Calculated properties

monoclinic SnPt₃S₃Se₅ [Pm] by r²SCAN+D3(BJ) -> enthalpy of formation -0.47 eV atom⁻¹